Calculated properties

Within DFT-PBEsol, the (010) surface of TiSiO4 (Cmmm) (9.5 Å film) is found to have an EA of 6.80 eV.

the lead tin oxide PbSnO2 (P4/nmm) was studied in revPBE+D3(BJ), where its average volume per atom equals 18.8 Å3/atom.

a PbCdSeTe(11-20) slab (R3m) (film 6.5 angstroms in thickness) was studied in DFT-PBE, where its VBM depth below vacuum equals 4.96 eV.

The (11-20) surface of SrGaAl2Si (P-3m1) (6.3 Å film) was studied in DFT-PBE, where its density of electronic states g(E) within roughly 0.2 eV on either side of the Fermi level equals 0.220 states/eV per atom.

the cobalt nickel silicide Co2NiSi6 (I4/mmm) was studied in MACE-MPA-0 (machine-learned potential), where its formation energy per atom equals -0.46 eV atom⁻¹.

Within PET-OMat-S (machine-learned potential), an intermetallic TiTaNbMo3(0 1 0) slab (Cmm2) (film 6.8 angstroms in thickness) is found to have a γ_surf of 2.30 J/m².

The (110) surface of CaCrO4 (I41/amd) (5.2 Å film) was studied in r2SCAN+rVV10 (remark: doubtful), where its calculated lowest direct band-gap energy E_dir equals 2.953 eV.

NaAg3Ge2S6 (P1) was studied in DFT-PBE, where its average volume per atom equals 23.7 Å3/atom.

the gadolinium yttrium germanide GdYGe2 (Amm2) was studied in DFT-r2SCAN, where its density of electronic states g(E) within roughly 0.2 eV on either side of the Fermi level equals 0.498 states/eV per atom, its Fermi-surface average of v_F equals 4.473 10⁵ m/s, its spin polarization near the Fermi level equals -7.70 % and its largest local magnetic moment (spin contribution) equals 7.132 Bohr magnetons.

the ruthenium cobalt silicide RuCoSi2 (P4/mmm) was studied in SevenNet-0 (machine-learned potential), where its polycrystalline shear modulus in the Voigt-Reuss-Hill approximation equals 43.45 GPa, its Hill-averaged Young's modulus equals 121.8 GPa, its C11 equals 238.9 GPa, its C12 equals 164.6 GPa, its C13 equals 187.9 GPa and its C33 equals 349.1 GPa.

Experiment gives ZnSe0.5Te0.5 (alloy, F-43m) a band gap of 2.12 eV. Within revPBE, ordered ZnSe0.5Te0.5 (Pm) is found to have a calculated widest band gap in the vicinity of the Fermi level of 1.147 eV and a calculated HOMO-LUMO gap of 1.147 eV.

Within DFT-PBEsol, a (10-10) surface slab of tungsten nitride WN (slab thickness of about 8 Å) is found to have an E_vac − E_F of 4.46 eV.

A (0 0 1) slab of scandium aluminum nitride Sc2AlN3 (Immm) (film 4.6 angstroms in thickness) was studied in vdW-DF2, where its γ_surf equals 2.96 J/m².

A Cs atom occupying a Ba lattice site (Cs_Ba) in rhombohedral BaTiO3 (-1.6% biaxial strain in the (0001) plane, 1/7 doping) was studied in vdW-DF-cx (remark: doubtful: it includes the strain energy of another functional's geometry), where its substitutional energy equals 5.50 eV.

Within AM05, S substituting for N in SrMg2N2 (P-3m1) (1 in 12) (remark: doubtful) is found to have a total spin magnetic moment of the cell of 0.188 Bohr magnetons and a largest local magnetic moment (spin contribution) of 0.009 Bohr magnetons.

A (0 1 0) slab of hafnium tin oxide HfSnO4 (P21/c) (film 4.8 angstroms in thickness) was studied in DFT-r2SCAN, where its VBM depth below vacuum equals 8.08 eV.